DFT results

PBEsol run on MgHg5Se4Te2 [P3m1], (0001) biaxial strain, ε_∥ = +2%, ε_⊥ = 0 finished: strain energy = 7.685 meV/atom, mean in-plane stress σ_∥ (positive = tensile) = 1.947 GPa